Simulation summary

monoclinic Si₄GeSn₃ in Cm, under uniaxial strain of -3% in the [100] direction
functional: SevenNet-l3i5 (machine-learned potential)
cell volume per atom: 26 Å³ per atom

KNaCa2Br6 in R3, on the lattice of KNaSr2Br6
functional: HSE
min. optical phonon freq. at Γ (imag. as negative): 37.69 1/cm

trigonal titanium tungsten aluminum carbide TiWAlC in P3̄m1
functional: r²SCAN
room-temperature resistivity: 21 μΩ cm

monoclinic Ba₂O₂Te in C2/m
functional: r²SCAN
cell volume per atom: 26 Å³ per atom

MgBiSbF12 in P1, -1.5% biaxial strain in the (001) plane
functional: r²SCAN+D3(BJ)
remark: without LO-TO splitting
highest optical phonon frequency at Γ: 695 1/cm

tetragonal rubidium potassium selenide Rb₃KSe₂ in P4̄m2
functional: HSE
formation enthalpy: -1.2 eV/atom

trigonal Mg-Sc-Ti compound MgScTi in P3m1
functional: HSE12
cell volume per atom: 21 Å³ per atom

tetragonal Lu-Mo compound LuMo₅ in P4/mmm
functional: GGA-PBEsol
remark: without LO-TO splitting
highest optical phonon frequency at Γ: 262 1/cm